PBEsol gives Va_B[0] in bandylite (BClCuH4O4) (supercell size: 44 atoms, reference: pure elements) a defect formation energy of 9.2 eV. EAM (force field) predicts that Ag6Al(0001) surface [R-3, rhombohedral] (d_slab = 11.6 Å) has a surface energy of 0.9 J/m2. HSE06 predicts that FeLa2Ru3 [R-3m, rhombohedral] has a density of states within about 0.4 eV of the Fermi level of 0.592 states/eV per atom, a spin polarisation near the Fermi level of -23.80 % and a largest spin moment on one atom of 3.248 μB. optB88-vdW predicts that Co2Cu4NiPt(11-20) surface [P3m1, trigonal] (d_slab = 6.4 Å) has a density of states within about 0.2 eV of the Fermi level of 1.025 states/eV per atom, a spin polarisation near the Fermi level of -53.92 % and a largest spin moment on one atom of 1.853 μB.